Compound & Symmetry & Case & Theory & Theoretical largest energy gap near the Fermi level [eV] & Theoretical energy gap between occupied and unoccupied states [eV] \\
\hline
Ga3AlSb4 & C2221 & substitutional Ge on the Sb site (next to 4 Ga), 1 in 16 & r²SCAN & 0.694 & 0.000 \\
Lu2ZnO4 & C2/m & - & HSE & 4.420 & 4.420 \\